DFT results

O3/a-SiO2 (2.1 OSiMe3 nm⁻², 2.1 OH nm⁻²), molecular adsorbate, areal density 0.69 nm⁻² / r²SCAN+rVV10 (remark: one small patch, and a learned potential made the glass; the surface is metastable, as it has a lower form; at best metastable, as a reacted form is lower in r2SCAN+rVV10) / nearest nonbonded approach of adsorbate O to surface H 2.20 Å / largest change in oxygen-oxygen bond length on adsorption 0.003 Å